Simulation summary

formula  symmetry  case  method  remark  result
elemental silicon  Fd-3m, cubic  manganese interstitial at the Lomer edge dislocation, Burgers vector 1/2⟨110⟩, line along ⟨110⟩, glide plane (001), core structure: 5/7 ring, one defect per 15.4 Å of line  HSE06 on r2SCAN geometries  the same calculation in r2SCAN missed its lab check; may be much too strong, as the cell's other dislocations add to the shear; the crystal between the cell's cores is strongly sheared  binding energy to the dislocation (positive if they attract, Fermi level 0.23 eV above the valence band) 0.42 eV; binding energy to the dislocation (positive if they attract, Fermi level 0.93 eV above the valence band) 1.00 eV
otherwise H-terminated Ge(110)  -  reaction GeH3* + H* → GeH2* + H2(g) (elimination from an adsorbed fragment; the group's H leaves with the other site's H) at two bonded surface atoms (Ge-GeH3 and Ge-H), 1.36 nm² cell  HSE06-D3(BJ)//r2SCAN+rVV10 with a CCSD(T) cluster correction  not checked against measurements  activation barrier 2.21 eV
gas-phase reaction InCl2F + HCl → InCl3 + HF  -  -  ωB97M-V//ωB97X-D3(BJ)  -  reaction enthalpy at 298 K -53.2 kJ/mol; Gibbs energy of reaction at 100 °C and 1 bar -48.1 kJ/mol; Gibbs energy of reaction at 200 °C and 1 bar -46.6 kJ/mol; Gibbs energy of reaction at 300 °C and 1 bar -45.2 kJ/mol; Gibbs energy of reaction at 400 °C and 1 bar -43.7 kJ/mol
In_Hf near the a-HfO2/a-InGaZnO4 interface  -  2.1 Å into the amorphous HfO2 from interface 1, at a site bonded to 7 O  r2SCAN meta-GGA  one site in one model; shallow levels aren't counted  stable charge with the Fermi level at the VBM of amorphous InGaZnO4 1 e; stable charge with the Fermi level at the CBM of amorphous InGaZnO4 -1 e
F⁻ attack on SiH2(OH)-H in water with cleavage of the Si–H bond  -  3 further explicit waters, etchant at 1 mol/L, an alternative to the lowest path found, associative path  r2SCAN-D4/SMD//B3LYP-D4  this method missed its lab check  Gibbs energy barrier at 25 °C (largest rise from the reactants or any minimum reached first) 63.2 kJ/mol
hydroxylated (101) face of α-cristobalite SiO2 with 4.9 OH nm⁻² present as single silanols  -  band of the O-H stretch of weakly hydrogen-bonded OH bonded to Si (the higher in wavenumber of 2 such; 2 modes per cell) at the reacting site before the step O-HfCl3* + O → O-HfOCl2* + Cl (earlier: HfCl4 binds at O-H and loses Cl as HCl), 1.6 nm² cell  DFT (PBEsol)  such values missed their lab check in r2SCAN+rVV10  harmonic wavenumber (intensity-weighted mean) 3598 cm-1
H3PO4-mediated Si–O bond hydrolysis in SiF3–OSiF3 (SiO2 cluster model) in water  -  3 further explicit waters, etchant at 1 mol/L, an alternative to the lowest path found, associative path  r2SCAN-D4/SMD//B3LYP-D4  this method missed its lab check; rough, as a constrained structure stands in for a saddle; the vibrations don't confirm a saddle  Gibbs energy barrier at 25 °C (largest rise from the reactants or any minimum reached first) 29.7 kJ/mol
fluorinated rutile SnO2(110), with 9.3 F per nm²  -  reaction Sn* + 4 F* + CO(g) → Sn vacancy + SnF4(CO)(g) at a top Sn atom (originally bonded to 5 O and 1 F), 1.29 nm² cell  r2SCAN+rVV10  not checked against measurements; sensitive to the slab's thickness  overall reaction energy per atom removed 5.60 eV
amorphous In-Ga-Zn oxide (In:Ga:Zn = 1:2:1)  -  O atom (bonded to 1 In and 2 Ga; 3.88 Å from the defect) at interstitial H (charge -1; as H on metal; nearest metals Zn at 1.6 Å, Zn at 1.8 Å, Zn at 2.9 Å, In at 3.3 Å and Ga at 3.5 Å)  HSE06 on r2SCAN geometries  such values missed their lab check; a learned potential made the glass; usually not the lowest form at this charge; includes a lasting rearrangement of the glass  quadrupole coupling C_Q of ¹⁷O 5.11 MHz
near-interface N dangling bond back-bonded to two Si for Si3N4 on Si(001)  -  3.3 Å into the amorphous Si3N4 from interface 2  TASK  one site in one model; shallow levels aren't counted  stable charge across the gap of Si -1 e
amorphous 2:3:1 indium-gallium-zinc oxide  -  O atom (bonded to 2 In and 1 Ga; 2.74 Å from the defect) at interstitial H (charge +1; as a hydroxyl; nearest metals Ga at 2.5 Å, In at 2.7 Å, In at 2.9 Å, Zn at 3.1 Å and Ga at 3.1 Å)  LAK on r2SCAN geometries  such values missed their lab check; a learned potential made the glass  quadrupole coupling C_Q of ¹⁷O -3.22 MHz
OH-terminated bixbyite In2O3(111) with a bridging OH density of 3.4 nm⁻²  -  N atom (in C8H24N4Ta; bonded to 2 C and Ta, and to In of the surface) of the adsorbed product of the step O-H* + Ta(NMe2)5 → O-Ta(NMe2)4* + HNMe2, coverage 0.56 per nm²  r2SCAN ΔSCF on r2SCAN+rVV10 geometries  its lab check passed, but had no case like this; the product may have lower forms  core-level N 1s binding energy (from the vacuum level of the adsorbate-free surface, calibrated to one measured line) 402.27 eV
La2O3(0001) (hexagonal, hydroxylated, 10.0 OH/nm²)  -  band of the antisymmetric La-O stretch of O bonded to three La and Mo (mixed with the bend of OH bonded to three La; skeletal bend at Mo bonded to Cl and four O; one mode per cell) at the reacting site after the step O-H* + MoO2Cl2 → O-MoO2Cl* + HCl, 1.2 nm² cell  DFT (PBEsol)  not checked against measurements; one of several forms of this termination; the product may have lower forms; less sure, as it couples to atoms that were held; rough, from few k-points  infrared intensity (per cell, summed over both in-plane directions) 89 km/mol
the gas-phase dissociation TeCl(OSiMe3) → TeCl + OSiMe3  -  -  CCSD(T)//ωB97X-D3(BJ)  not checked against measurements  bond dissociation energy at 0 K 2.95 eV
gas-phase oxidative addition Ru(cymene) + HBr → RuH(cymene)Br  -  cymene: p-cymene  PBE0-D3(BJ)//ωB97X-D3(BJ) (ωB97X-V for some structures)  the same calculation in ωB97M-V missed its lab check on activation energies; spin-contaminated  activation enthalpy at 298 K (from separated reactants, singlet path) -25.3 kJ/mol
initially clean anatase TiO2(001) after substitution of 5.5 O atoms per nm², each by 2 F  -  reaction O(surface) + 2 HF(g) → 2 F(surface) + H2O(g), 1.28 nm² cell  (RPA+rSE)@PBEsol//r2SCAN+rVV10  not checked against measurements; rSE may overbind here; the starting surface has a lower form  mean reaction energy (from zero up to this coverage) -2.07 eV
amorphous 2:1:2 indium-gallium-zinc oxide  -  O atom (neighbours Ga at 1.84 Å (which has 4 O), Zn at 1.97 Å (3 O), In at 2.08 Å (4 O); 2.7 Å from the defect) at an O vacancy holding one H (charge +1; as H on metal; the missing O was bonded to 2 In and 1 Zn; nearest metals In at 2.0 Å, Zn at 2.1 Å, In at 2.1 Å, Zn at 2.9 Å and Ga at 3.6 Å)  r2SCAN ΔSCF  not checked against measurements; a learned potential made the glass; without the cell's charged background, about 0.2 eV higher per unit of positive charge  core-level O 1s binding-energy shift (relative to its element's mean in the defect-free film) 0.30 eV
zinc monoxide  -  In_Zn–Cu_Zn, charge +1, spin 1/2, about C1 symmetry, nucleus: Zn with 4 O at 1.94 to 2.00 Å, 3.34 Å from the atom with the most spin  DD-PBE0 on HSE06 geometries  -  net spin on the atom (in its Voronoi cell) 0.000 electrons
amorphous 1:1:2 indium-gallium-zinc oxide  -  O atom (bonded to 1 In, 1 Ga and 1 Zn; 2.68 Å from the defect) at interstitial H (charge -1; as a hydroxyl; nearest metals Zn at 2.4 Å, Zn at 2.5 Å, Zn at 2.6 Å, Zn at 2.7 Å and In at 2.8 Å)  HSE06 on r2SCAN geometries  such values missed their lab check; a learned potential made the glass; it may ionize in a larger cell; metals trap two of the electrons, and in HSE06 such forms are almost never as stable as charge +1  quadrupole coupling C_Q of ¹⁷O -5.58 MHz
monoclinic HfO2  P21/c  C on O's site next to Si on Hf's site, on the O site with 4 Hf neighbours at a mean 2.20 Å, net spin 1 μB at charge -1 and 0 μB at charge -2  HISS  one charge is never the lowest (negative U); the host also self-traps holes; such values missed their lab check  vertical emission energy if radiative (hole capture at charge -2) 2.95 eV; vertical photoionization energy (hole release from charge -1) 5.25 eV
P_S in freestanding 1L WS2 (2H phase, biaxial strain ε = +4%)  -  -  r2SCAN+rVV10  not checked against measurements  formation energy when neutral (from black P and α-S) 1.74 eV
Ti at the coincidence interface of Cu(111) with two sheets of 2H-MoS2  -  one solute atom per 1.04 nm², matched at 19:12 surface cells, rotated by 6.6°, MoS2 strained by -0.2% and -0.2%  RPBE+D4  not checked against measurements; an idealized interface, with no sites tried inside the MoS2  segregation energy from a substitutional site in bulk Cu (negative if bound) (most stable site) -0.96 eV
(111)B-oriented InAs with a clean 2×2 surface  -  reaction Zn(CH3)2(g) → ZnCH3* + CH3* (dissociative adsorption) at two atoms of one trimer (bare As and bare As), 1.92 nm² cell  rev-vdW-DF2//r2SCAN+rVV10  not checked against measurements  adsorption energy before reaction (negative if bound) -0.38 eV
interfacial Mo at coincident Ir(111)/w-AlN(000-1) (N-terminated)  -  one solute atom per 0.77 nm², matched at 4:3 surface cells, rotated by 30°, AlN strained by 1% and 1%  DFT (PBEsol)  the same calculation in r2SCAN missed its lab check; an idealized interface, with no sites tried inside the AlN; the fracture surfaces are metastable; includes a transfer of charge that parted faces wouldn't have  Rice-Wang change in the work of separation per solute atom (negative if embrittling) (solute on the AlN fracture surface) -1.24 eV
gas-phase reaction WBr5 + HCOOH → W(HCOO)Br4 + HBr  -  -  ωB97X-D3(BJ)  -  H-Br distance (new bond in the second product) 1.42 Å; H-Br Mayer bond order (new bond in the second product) 0.99
bare Mo(110)  -  C atom (in C5H5Co; bonded to H, 2 C and Co; one of 5 alike) of the adsorbed product of the step CoCp2 → Co(C5H5)* + C5H5*, coverage 0.89 per nm²  RPBE ΔSCF on r2SCAN+rVV10 geometries  not checked against measurements; the product may have lower forms  core-level C 1s binding-energy shift (relative to C bonded to 4 H in gaseous CH4, after adding the adsorbate-free surface's work function) -1.85 eV
otherwise bare GaSb(110)  -  reaction CH3* → CH2* + H* (decomposition of an adsorbed fragment; the group's H moves to a surface Ga atom that is two bonds from its site, and its C atom bonds to a surface Sb atom that is bonded to its site) at two bonded surface atoms (Ga-CH3 and Sb-H), 1.58 nm² cell  r2SCAN+rVV10  -  length of the new H-Ga bond in the product 1.56 Å; length of the new C-Sb bond in the product 2.18 Å
rutile GeO2  P42/mnm  Co on Ge's site, charge -2, spin 3/2, about D2h symmetry, nucleus: Co with 6 O at 2.01 Å, part of the defect and with the most spin  DD-PBE0 on HSE06 geometries  not checked against measurements  quadrupole coupling eQVzz/h of ⁵⁹Co -139 MHz
gas-phase dissociative ionization e⁻ + CoCp(py) → Co(py)⁺ + Cp + 2 e⁻  -  py: pyridine  ωB97M-V//ωB97X-D3(BJ)  not checked against measurements  thermochemical threshold energy at 0 K 8.98 eV
the reaction Rh(acac)(cod)* + O* → Rh(acac)* + cyclo[CH(O)CH2CH2CHCHCH2CH2CH]* on Rh(211)  -  acac: acetylacetonate, cod: 1,5-cyclooctadiene  rev-vdW-DF2  this method missed its lab check; the barrier may be far too high, as the path may not begin at the reactant's lowest pose; only an estimate, as no saddle converged  activation barrier from the separately adsorbed reactants 1.97 eV
gallium mononitride  -  Li_i–Fe_Ga, charge 0, spin 2, about Cs symmetry, nucleus: Ga with 4 N at 1.91 to 1.96 Å, 3.15 Å from the atom with the most spin, mean of 2 alike  DD-PBE0 on HSE06 geometries  the isotropic part lacks core polarization  isotropic ⁶⁹Ga hyperfine coupling a 11.1 MHz; axial ⁶⁹Ga hyperfine coupling b (A∥ = a + 2b) 0.99 MHz
molybdenum monophosphide  P-6m2, hexagonal  vacancy-mediated migration of Rh, on P's site, paired with a vacancy of P  optB86b-vdW on r2SCAN geometries  not checked against measurements; the host rearranges differently round the pair and the lone vacancy  solute-vacancy binding energy (positive if they attract) 0.38 eV